When CuSnO2 [P4mm, tetragonal] is calculated with PBE+D3(BJ), the N(E) within ~0.2 eV of E_F is 0.442 states/eV per atom and the Fermi-surface average of v_F is 3.223 10⁵ m/s.

We ran TPSS on HfV3 [Pmmm, orthorhombic] (on the lattice of HfTi3) and found that its N(E) within ~0.2 eV of E_F is 1.742 states/eV per atom and its Fermi-surface average of v_F is 1.894 10⁵ m/s.